Simulation summary

We ran r2SCAN+SOC on the (11-20) surface of hexagonal KPbP (P6$_{3}$mc) (4.1-Å-thick slab) (remark: doubtful: it includes the strain energy of another functional's geometry) and found that its surface energy σ is 0.36 J m⁻².
When the (001) surface of monoclinic ScSeS (C2/m) (15.1-Å-thick slab) is calculated with DFT (r2SCAN), the surface energy σ is 0.37 J m⁻².
We ran DFT (r2SCAN) on the (100) surface of Ag7Cu2 (P-1) (14.4 Å film) (remark: doubtful: a label or description may not fit the structure that was computed) and found that its surface energy σ is 1.17 J m⁻².
We ran MS-B86bl on the (11-20) surface of rhombohedral Sc$_{2}$GeTe (R3m) (9.9-Å-thick slab) (remark: doubtful: it includes the strain energy of another functional's geometry) and found that its surface energy σ is 1.08 J m⁻².
We ran TM on the (100) surface of KMnTe2 (I-4m2) (6.4 Å film) (remark: doubtful: it includes the strain energy of another functional's geometry) and found that its surface energy σ is 0.51 J m⁻².
We ran DFT (PBEsol) on the (110) surface of orthorhombic SrSn$_{2}$Se$_{3}$ (Pmc2$_{1}$) (11.3-Å-thick slab) and found that its surface energy σ is 0.38 J m⁻².
We ran DFT (r2SCAN) on the (10-10) surface of hexagonal Ca$_{3}$Sn (P6$_{3}$/m) (12.4-Å-thick slab) and found that its surface energy σ is 0.69 J m⁻².
When the (110) surface of tetragonal Sc$_{4}$TiAs$_{5}$ (I4/m) (11.9-Å-thick slab) is calculated with DFT (PBEsol), the surface energy σ is 1.22 J m⁻².
We ran DFT (r2SCAN) on the (010) surface of ScAu5 (C2/m) (4.1 Å film) (remark: doubtful: it includes the strain energy of another functional's geometry) and found that its surface energy σ is 1.17 J m⁻².
We ran r2SCAN+SOC on the (010) surface of monoclinic CaY$_{3}$Bi$_{4}$ (P2/c) (8.8-Å-thick slab) (remark: doubtful: it includes the strain energy of another functional's geometry) and found that its surface energy σ is 0.77 J m⁻².
When the (100) surface of tetragonal La$_{2}$Sb (P4/nmm) (9.2-Å-thick slab) is calculated with DFT (r2SCAN), the surface energy σ is 0.85 J m⁻².
We ran DFT (r2SCAN) on the (11-20) surface of Co3NiCu2 (P-6m2) (7.4 Å film) and found that its surface energy σ is 2.25 J m⁻².